Simulation summary

Compound & Case & Theory & Remark & Result \\
\hline
AbbA BaC-stacked ZrSSe/GaSe heterobilayer with ZrSSe on top, ordered S-Zr-Se from the bottom & stacking sequence read from the bottom up, capital letters denote anions, lattice-matched by strain & rev-vdW-DF2 & not checked against measurements & valence band edge referenced to the upper vacuum level -6.052 eV; E_CBM w.r.t. the vacuum above the top surface -5.365 eV \\
GaN & Sn_Ga–Cd_Ga center, charge 0, atom: Cd with 4 N at 2.16 to 2.21 Å, part of the defect & PBEsol ΔSCF on r²SCAN geometries & such values missed their lab check, which had only other elements & Cd 3d core-level shift with respect to Cd_Ga in the -1 charge state 0.45 eV \\